The (010) facet of ScAgTe2O8 in Cmmm (slab thickness = 3.6 Å) was studied in r2SCAN, where its electron affinity (EA) equals 5.33 eV.
The (010) facet of Rb2Cu2ZrS4 in C2/m (slab thickness = 7.6 Å) was studied in r2SCAN+rVV10, where its electron affinity (EA) equals 2.55 eV.